First-principles data

Formula  Functional  Remark  Film material's bulk static relative permittivity normal to the interface  Optical dielectric constant of the film's bulk crystal along the film normal
orthorhombic YScO3(001) deposited on hexagonal WC(10-11)  r2SCAN+rVV10  this method missed its lab check  23.9  4.44
cubic BN(110) deposited on cubic Ni(110)  r2SCAN+rVV10  this method missed its lab check  6.94  4.47
cubic La2Hf2O7(110) deposited on cubic Pt(110)  r2SCAN+rVV10  this method missed its lab check  24.9  4.33
C2/c Ta2O5(100) on monolayer MoS2  r2SCAN+rVV10  this method missed its lab check  28.0  5.12
cubic BaF2(111) deposited on cubic Au(111)  r2SCAN+rVV10  this method missed its lab check  7.33  2.30
orthorhombic SrZrO3(001) deposited on cubic Ta(110)  r2SCAN+rVV10  this method missed its lab check  31.2  4.29
tetragonal ZrO2(101) deposited on cubic Pt(111)  r2SCAN+rVV10  this method missed its lab check  49.9  5.11
cubic BaF2(111) deposited on cubic NiSi2(111)  r2SCAN+rVV10  this method missed its lab check  7.33  2.30
hexagonal BN(0001) deposited on cubic Pd(111)  r2SCAN+rVV10  this method missed its lab check  3.34  2.77
tetragonal MgF2(100) deposited on tetragonal WSi2(001)  r2SCAN+rVV10  this method missed its lab check  5.29  1.96
P63/mmc BN(0001) on Fm-3m NbN(100)  r2SCAN+rVV10  this method missed its lab check  3.34  2.77
orthorhombic YAlO3(001) deposited on cubic TiN(100)  r2SCAN+rVV10  this method missed its lab check  17.1  3.94